First-principles data

ωB97M-V/SMD//B3LYP-D4 with no outer waters predicts that [LaF₃(OH)(H₂O)₃]- (solvent: water) (distorted capped trigonal prismatic, singlet) has a min. La-F Wiberg bond order (WBO) of 0.43, a max Wiberg BO for La–F bonds of 0.53, a lanthanum–hydroxo Wiberg bond order (WBO) of 0.34, a lowest La–OH2 Wiberg bond index of 0.13 and a greatest La–O_w Wiberg index among the water ligands of 0.16.